| Crystal | System | Method | Remark | Unrelaxed removal energy of neutral Br (all atoms fixed) [eV] |
|---|---|---|---|---|
| initially bare Si(100), with buckled dimers (p(2×2)), then modified (added HBr: 5.1 per nm²) | recoil ejection of Br from the surface, kick along the outward normal to the Br atom, which has 1 Br-Si bond to the surface and is outermost, 1.18 nm² cell at 0 K | r2SCAN | this method missed its lab check on differences between elements' cohesive energies | 3.69 |